At the r²SCAN level, LaPd5P2 [Immm] shows a nearest-neighbour bond length d(Pd–P) of 2.30 angstrom and a nearest-neighbour bond length d(La–P) of 3.16 angstrom. According to r²SCAN, TiVW2 [Immm] has a nearest-neighbour bond length d(V–W) of 2.65 angstrom and a nearest-neighbour bond length d(Ti–V) of 2.73 angstrom. According to r2SCAN+rVV10, LiMnPaSe4 [Imma] has a nearest-neighbour bond length d(Li–Se) of 2.56 angstrom, a nearest-neighbour bond length d(Mn–Se) of 2.68 angstrom and a nearest-neighbour bond length d(Pa–Se) of 2.72 angstrom. According to r2SCAN+U+rVV10, Mg5VCl12 [C2/m] has a nearest-neighbour bond length d(Mg–Cl) of 2.50 angstrom and a nearest-neighbour bond length d(V–Cl) of 2.50 angstrom.